Simulation summary

| crystal | symmetry | method | remark | formation energy [eV atom⁻¹] |
|---|---|---|---|---|
| trigonal PbSnTe<sub>4</sub>Zn<sub>2</sub> | #156 | HSE | - | -0.36 |
| orthorhombic La<sub>2</sub>NiSe<sub>4</sub> | #69 | HSE | - | -1.72 |
| orthorhombic ordered Nb<sub>0.5</sub>Ta<sub>0.5</sub> | #65 | r²SCAN | - | 0.00 |
| monoclinic Pt<sub>2</sub>SSe<sub>4</sub>TaTe | #8 | HSE | doubtful: it includes the strain energy of another functional's geometry | -0.52 |
| monoclinic ordered Cu<sub>2</sub>In<sub>0.5</sub>Al<sub>0.5</sub> | #12 | GGA-PBEsol | - | -0.07 |
| monoclinic Ga<sub>7</sub>P<sub>6</sub>Sb | #8 | BEEF-vdW | doubtful: it includes the strain energy of another functional's geometry | -0.35 |
| orthorhombic ordered Ta<sub>1.5</sub>Nb<sub>1.5</sub>Pt | #25 | r²SCAN | - | -0.46 |
| rhombohedral MoTa<sub>4</sub>Te<sub>10</sub> | #160 | r²SCAN | doubtful: it includes the strain energy of another functional's geometry | -0.37 |